| Compound | Space group | Case | measured | Functional | Theoretical bandgap [eV] |
|---|---|---|---|---|---|
| rhombohedral B2 Ba1 Hf1 O6 | R3̄, no. 148 | - | - | AK13 | 5.77 |
| Ba2Mg2Al | C2/m | - | - | HSE | 0.00 |
| YPtAuAg | I-4m2 | - | - | HSE | 0.00 |
| trigonal Al3 In3 P2 Sb4 | P3m1, no. 156 | pressurized to 1.5 GPa | - | HSE | 0.25 |
| rhombohedral ordered Zr₀.₅Hf₀.₅N | R3̄m, no. 166 | cell parameters taken from YHfN₂ | - | HSE | 0.00 |
| wurtzite ZnO | - | +2.4% equibiaxial strain in (101̄0) | unstrained ZnO (wurtzite, P63mc): band gap = 3.2 eV | DD-r²SCANH | 3.14 |
| W4Mo | P-1 | - | - | vdW-DF2 | 0.00 |
| rhombohedral B2 Ba1 O6 Pb1 | R3̄, no. 148 | - | - | SCAN | 2.43 |